Simulation summary

Formula & Symmetry & Case & Theory & Remark & Highest optical phonon frequency at Γ [cm-1] \\
\hline
BaAgSeF & P4/nmm & under uniaxial strain of +1% in the [100] direction & r²SCAN & without LO-TO splitting & 266 \\
FrRbAg₂Te₂ & P3̄m1 & - & GGA-PBEsol & without LO-TO splitting & 140 \\
YAgO & P4/nmm & on the lattice of LaAgO & HSE & without LO-TO splitting & 462 \\
GaAl₂P₂As & Imm2 & - & GGA-PBEsol & without LO-TO splitting & 429 \\
KGaTe₂ & I4̄2d & - & PET-MAD-S 1.6 (machine-learned potential) & without LO-TO splitting & 213 \\
ordered Hg₀.₂Mg₀.₈S & I4̄m2 & - & r²SCAN+D4 & without LO-TO splitting & 408 \\
hexagonal HgO & - & (112̄0) in-plane biaxial strain of +3% & BLYP+D3 & without LO-TO splitting & 506 \\
ordered W₀.₅Mo₀.₅Ru & P4/mmm & - & GGA-PBEsol & without LO-TO splitting & 218 \\
γ′-TiCo₃ & - & - & PET-OMat-S (machine-learned potential) & without LO-TO splitting & 289 \\
Fr₅CuO₂Te & P4/mmm & (110) in-plane biaxial strain of -3% & GGA-PBEsol & without LO-TO splitting & 627 \\
cubic perovskite CsYbCl₃ & Pm3̄m & +2.4% strain along [110], no Poisson relaxation & GGA-PBEsol & without LO-TO splitting & 241 \\
AlB₃N₄ & P4̄3m & - & GGA-PBEsol & without LO-TO splitting & 1019 \\